compound, functional, result
D023-ZrGa3, DFT-PBE, magnetization M 0.00 Bohr magnetons per atom
CaBe2Ge2-type BaPt2As2(113) surface, DFT-r2SCAN, surface energy 0.58 J/m^2